## Gd₃Y₁₃O₂₄ [#1]
r²SCAN (on a learned potential's structures, which DFT didn't relax again where its forces were small, with any size correction from that potential's own relaxations) results
migration barrier for O by vacancies in all three directions: 1.13 eV

## YWN3 [C2/c], neutral N vacancy, N-rich
r2SCAN results
formation energy: 3.3 eV

## HgCd₅O₆ [#12]
r²SCANh results
net magnetic moment: 0.0 μB/atom

## Co₄Pt₅ [#139], (301) surface plane
RPBE results
remark: on (301), O next to Co, H to Pt
barrier to splitting gaseous H2O in RPBE: 0.60 eV
barrier to splitting adsorbed H2O in RPBE: 0.85 eV
transition-state energy for splitting H2O in RPBE: 0.596 eV
energy of H2O's fragments side by side in RPBE: -0.47 eV

## Ba2CaTi3O9 [P4/mmm], (001) surface
band alignment (HSE06, as a correction to r²SCAN+rVV10) results
remark: from the mean of two faces 3.3 eV apart; about 0.5 eV more on a face of like energy; the crystal distorts in a learned potential
limiting margin for splitting neutral water by HSE06 at the most stable face: -0.07 eV

## antifluorite Mg₂Si, (111) surface plane
r²SCAN+rVV10 results
ionization energy: 3.4 eV

## orthorhombic MgSiN₂
HSE06 with spin-orbit coupling where it matters, over all directions results
mean electron effective mass: 0.38 m_e

## Ca7CrZr4O16 [Cm]
r2SCAN results
density: 4.31 g/cm³
energy above competing phases: 49 meV/atom
cohesive energy: 6.44 eV/atom